{"formula": "KLi2SbS4", "sg": "No. 121", "case": "shear strain of +4.5% between the [110] and [001] directions", "xc": "PBEsol", "lowest zone-center optical phonon frequency (negative if imaginary) [cm⁻¹]": 81.89, "average electronic part of the relative permittivity": 4.731, "long-wavelength refractive index n∞ averaged over polarisation directions": 2.175}
{"formula": "TaMoVCrC2", "sg": "No. 99", "case": "+2% uniaxial deformation along [110], cell otherwise fixed", "xc": "r²SCAN", "lowest zone-center optical phonon frequency (negative if imaginary) [cm⁻¹]": 139.2}
{"formula": "Ta5V", "sg": "Cmmm", "case": "+0.75% biaxial strain in the (010) plane", "xc": "SevenNet-l3i5 (machine-learned potential)", "lowest zone-center optical phonon frequency (negative if imaginary) [cm⁻¹]": 69.06}
{"formula": "InAl2P2Sb", "sg": "No. 119", "case": "P = 2 GPa", "xc": "r²SCAN", "lowest zone-center optical phonon frequency (negative if imaginary) [cm⁻¹]": 73.57, "Tr(κL)/3 at 300 K [W/m·K]": 31.91, "κL (⊥ c, 300 K) [W/m·K]": 36.45, "average lattice thermal conductivity of the isotopically pure crystal at 300 K [W/m·K]": 32.31}
{"formula": "BaAu2Sn2", "sg": "I4/mmm", "case": "+1.5% shear strain between [110] and [001]", "xc": "HSE06", "lowest zone-center optical phonon frequency (negative if imaginary) [cm⁻¹]": 46.06}
{"formula": "RuNiGaAl", "sg": "No. 47", "xc": "BEEF-vdW", "lowest zone-center optical phonon frequency (negative if imaginary) [cm⁻¹]": 123.2}
{"formula": "HgZn4Se4Te", "sg": "No. 44", "xc": "LDA", "lowest zone-center optical phonon frequency (negative if imaginary) [cm⁻¹]": 28.22}
{"formula": "PtNi3", "sg": "No. 166", "case": "shear strain of +4.5% between the [1-100] and [0001] directions", "xc": "r²SCAN", "lowest zone-center optical phonon frequency (negative if imaginary) [cm⁻¹]": 73.92}